Computed values

tetragonal Rh₄Ni (space group I4/mmm)
functional: PBEsol
calculated E_g: 0.00 eV

orthorhombic Cr₂FeAl (space group Immm)
functional: r2SCAN
near-Fermi-level density of states (DOS, window half-width ≈ 0.4 eV): 0.670 states/eV per atom

Co8N (space group Fm-3m)
functional: HSE06
near-Fermi-level density of states (DOS, window half-width ≈ 0.4 eV): 0.404 states/eV per atom
spin polarization around the Fermi energy: -49.36 %
maximum spin magnetic moment on a single atom: 1.994 Bohr magnetons

cubic Sc₂IrNi (space group Fm3̄m)
functional: HSE06
enthalpy of formation: -0.89 eV atom⁻¹